First-principles data

Crystal; Case; Theory; Remark; Change in transition-state energy from the clean surface, with both energies relative to the gas [eV]
reaction Ir(EtCp)(chd)* → Ir(cyclo[CH2CHCHCHCHCH])(EtCp)* + H* on Ir(211) precovered with 7.7 CO per nm²; 1.82 nm² cell, chd: 1,3-cyclohexadiene; r2SCAN+rVV10//rev-vdW-DF2; "the same calculation in rev-vdW-DF2 missed its lab check on clean surfaces' barriers; the clean surface's value is doubtful"; 2.80
the reaction Ru(dmpd)2* → Ru(dmpd)* + dmpd* on Ru(10-15) precovered with 5.9 NH per nm²; 1.69 nm² cell, dmpd: 2,4-dimethylpentadienyl; r2SCAN+rVV10//rev-vdW-DF2; "the same calculation in rev-vdW-DF2 missed its lab check on clean surfaces' barriers; the layer rearranges into a higher form than its reference, and a lower one may exist; the search may have missed a lower arrangement of the layer; DFT didn't follow the whole path; the clean surface's value is doubtful"; 3.13
the reaction MoO2Cl2* → MoO2Cl* + Cl* on Si-terminated tetragonal MoSi2(112) precovered with 4.0 N(CH3)2 per nm²; 1.24 nm² cell; r2SCAN+rVV10//rev-vdW-DF2; "the same calculation in rev-vdW-DF2 missed its lab check on clean surfaces' barriers; the saddle has no imaginary mode on a rigid slab; the surface itself rearranges"; 0.26
reaction SiH3N(CH3)2* → N(CH3)2* + SiH3* on Si-terminated IrSi(011) (axes b < a < c) precovered with 7.6 Cl per nm²; 1.57 nm² cell; optB88-vdW//rev-vdW-DF2; "the same calculation in rev-vdW-DF2 missed its lab check on clean surfaces' barriers; the layer rearranges into a higher form than its reference, and a lower one may exist; it binds differently on the clean surface; the clean surface's value is doubtful"; 2.66
the reaction Ti(CH3)Cl3* → TiCl3* + CH3* on Al-terminated γ-TiAl(110) precovered with 3.7 CH3CH(CH2)CH3 per nm²; 1.37 nm² cell; RPBE//rev-vdW-DF2; "the saddle has no imaginary mode on a rigid slab; the layer rearranges into a higher form than its reference, and a lower one may exist; may include a further rebuilding of the surface"; 3.12
reaction SiCl4* → SiCl3* + Cl* on Co/Si-terminated CoSi(100) precovered with 1.9 (EtCp) per nm²; 1.56 nm² cell; optB88-vdW//rev-vdW-DF2; "the same calculation in rev-vdW-DF2 missed its lab check on clean surfaces' barriers; DFT didn't follow the whole path; the clean surface's cell may differ in width"; -0.11
reaction Ru(tmm)(CO)3* → Ru(tmm)(CO)2* + CO* on Al-terminated RuAl(100) precovered with 14.9 Al per nm²; 1.61 nm² cell, tmm: trimethylenemethane; rev-vdW-DF2; "this method missed its lab check on clean surfaces' barriers; the saddle has no imaginary mode on a rigid slab; the surface itself rearranges; the layer is metastable; it binds differently on the clean surface"; -1.01
reaction Rh(hfac)(CO)2* → Rh(hfac)(CO)* + CO* on Rh(211) precovered with 11.2 B per nm²; 1.78 nm² cell, hfac: hexafluoroacetylacetonate; r2SCAN+rVV10//rev-vdW-DF2; "the same calculation in rev-vdW-DF2 missed its lab check on clean surfaces' barriers; the slab's lower magnetic state isn't used; it binds differently on the clean surface"; 0.84
SiHCl3* → SiCl3* + H* step on CsCl-type RuSi(110) with Ru/Si termination and a CO precoverage of 6.2 nm⁻²; 0.97 nm² cell; optB88-vdW//rev-vdW-DF2; "the same calculation in rev-vdW-DF2 missed its lab check on clean surfaces' barriers; the clean surface's value is doubtful; DFT didn't follow the whole path"; 0.17
reaction Ti(N(CH3)2)2Cl2* + Si* → Ti(N(CH3)2)2Cl* + SiCl* on Si-terminated C54-TiSi2(111) precovered with 8.8 Si per nm²; 1.82 nm² cell; RPBE//rev-vdW-DF2; "the search may have missed a lower arrangement of the layer; the barrier may be too low, as DFT didn't follow the whole path; it binds differently on the clean surface; the clean surface's cell may differ in width"; 0.13
dissociation of adsorbed SiH2I2 into adsorbed SiH2I and I on the O-covered, Si-terminated Mo3Si(110) surface (17.0 O nm⁻²); 1.35 nm² cell; RPBE//rev-vdW-DF2; "the layer has a lower arrangement that the search missed; the surface itself rearranges; counts from the reactant's rearranged layer; the top may be too high, as its layer is in a higher form than the reactant's; the search may have missed a lower arrangement of the layer; may include a further rebuilding of the surface; only an estimate, as no saddle converged; it binds differently on the clean surface"; 1.85
the reaction SiH3CH3* → CH3* + SiH3* on Si-terminated TaSi2(10-12) precovered with 11.8 Si per nm²; 1.53 nm² cell; optB88-vdW//rev-vdW-DF2; "the same calculation in rev-vdW-DF2 missed its lab check on clean surfaces' barriers; the clean surface's value is doubtful"; 0.70
dissociation of adsorbed Al(CH3)2Cl into adsorbed Al(CH3)2 and Cl on the C-covered, Al-terminated Al3Ta(110) surface (8.6 C nm⁻²); 1.4 nm² cell; RPBE//rev-vdW-DF2; "the layer has a lower arrangement that the search missed; the surface itself rearranges; may include a further rebuilding of the surface; the clean surface was searched harder than the layer; the clean surface's value is doubtful; further bonds break past the saddle"; -1.60
reaction Co(EtCp)2* → Co(cyclo[C(CHCH3)CHCHCHCH])(EtCp)* + H* on Si-terminated CoSi2(111) precovered with 4.0 CH3 per nm²; 1.49 nm² cell; optB88-vdW//rev-vdW-DF2; the same calculation in rev-vdW-DF2 missed its lab check on clean surfaces' barriers; 0.23
Si3H8* → SiH3SiH2SiH2* + H* over Si-terminated tetragonal WSi2(112) in the presence of 9.6 CO per nm²; 1.24 nm² cell; optB88-vdW//rev-vdW-DF2; "the same calculation in rev-vdW-DF2 missed its lab check on clean surfaces' barriers; the layer has a lower arrangement that the search missed; the surface itself rearranges; counts from the reactant's rearranged layer; the top may be too high, as its layer is in a higher form than the reactant's; the search may have missed a lower arrangement of the layer; may include a further rebuilding of the surface; the layer is metastable; only an estimate, as no saddle converged; it binds differently on the clean surface; the top lies below the separated reactants or products"; 1.04
surface reaction SiH3Cl* → SiH3* + Cl* over Si-terminated NbSi2(10-12) with a preadsorbed Cl density of 9.1 per nm²; 1.53 nm² cell; rev-vdW-DF2; "this method missed its lab check on clean surfaces' barriers; the layer has a lower arrangement that the search missed; the barrier may be too high, as the path starts above the reactants' lowest state; the surface itself rearranges; counts from the reactant's rearranged layer; the top may be too high, as its layer is in a higher form than the reactant's; the search may have missed a lower arrangement of the layer; may include a further rebuilding of the surface; it binds differently on the clean surface"; 2.95
reaction Ti(N(CH3)2)2Cl2* → Ti(N(CH3)2)2Cl* + Cl* on Al-terminated Al3Ti(110) precovered with 7.1 CH3 per nm²; 1.4 nm² cell; rev-vdW-DF2; "this method missed its lab check on clean surfaces' barriers; the layer has a lower arrangement that the search missed; the layer rearranges into a higher form than its reference, and a lower one may exist; the search may have missed a lower arrangement of the layer; the layer is metastable; only an estimate, as no saddle converged; it binds differently on the clean surface"; 1.90
SiH3Cl* → SiH2Cl* + H* elementary reaction on Si-terminated MnP-type RhSi ((011) facet, axes b < a < c) with an Cl precoverage of 8.8 per nm²; 1.58 nm² cell; optB88-vdW//rev-vdW-DF2; "the same calculation in rev-vdW-DF2 missed its lab check on clean surfaces' barriers; it binds differently on the clean surface"; 0.74
the reaction Si2H6* → SiH3SiH2* + H* on Ni/Si-terminated NiSi(111) precovered with 1.9 dmap per nm²; 1.54 nm² cell, dmap: 1-dimethylamino-2-propoxide; RPBE//rev-vdW-DF2; "the layer has a lower arrangement that the search missed; the surface itself rearranges; the clean surface's cell may differ in width; the clean surface's value is doubtful"; 0.23
the reaction Al(CH3)2Cl* → Al(CH3)Cl* + CH3* on Al/Sc-terminated Al3Sc(111) precovered with 7.7 Br per nm²; 1.16 nm² cell; RPBE//rev-vdW-DF2; it binds differently on the clean surface; 3.13
the reaction Cu(acac)2* → Cu(CH3C(O)CHC(CH2)O)(acac)* + H* on Al-terminated θ-CuAl2(001) precovered with 16.4 H per nm²; 1.83 nm² cell, acac: acetylacetonate; r2SCAN+rVV10//rev-vdW-DF2; "the same calculation in rev-vdW-DF2 missed its lab check on clean surfaces' barriers; the barrier may be too high, as the path starts above the reactants' lowest state; the surface itself rearranges; the layer rearranges into a higher form than its reference, and a lower one may exist; may include a further rebuilding of the surface; the clean surface was searched harder than the layer; it binds differently on the clean surface"; 0.99
the reaction Pt(CH2CHCH2)2* → Pt(CH2CHCH2)* + CH2CHCH2* on Si-terminated PtSi(011) (axes b < a < c) precovered with 15.8 Si per nm²; 1.58 nm² cell; optB88-vdW//rev-vdW-DF2; "the same calculation in rev-vdW-DF2 missed its lab check on clean surfaces' barriers; the barrier may be far too high, as the path may not begin at the reactant's lowest pose; the surface itself rearranges; the search may have missed a lower arrangement of the layer; it binds differently on the clean surface"; 0.96
Ni(iPr-amd)2* → Ni(CH3CH(CH2)NC(CH3)NCH(CH3)CH3)(iPr-amd)* + H* on Al/Ni-terminated NiAl(110) precovered with 2.4 CH3 per 100 Å²; 1.64 nm² cell, iPr-amd: N,N'-diisopropylacetamidinate; r2SCAN+rVV10//rev-vdW-DF2; "the same calculation in rev-vdW-DF2 missed its lab check on clean surfaces' barriers; the clean surface was searched harder than the layer; DFT didn't follow the whole path; it binds differently on the clean surface"; -0.02
*(CH3)3CNH2 → *CH3C(CH2)(CH3)NH2 + *H on C6H6*-precovered Mo(110), 1.7 C6H6* nm⁻²; 1.75 nm² cell; optB88-vdW//rev-vdW-DF2; "the same calculation in rev-vdW-DF2 missed its lab check on clean surfaces' barriers; the clean surface's cell may differ in width"; 0.12
the reaction RhCl(CO)2* → Rh(CO)2* + Cl* on Al/Rh-terminated RhAl(110) precovered with 4.0 C2H5 per nm²; 1.01 nm² cell; r2SCAN+rVV10//rev-vdW-DF2; "the same calculation in rev-vdW-DF2 missed its lab check on clean surfaces' barriers; the clean surface's value is doubtful"; 0.32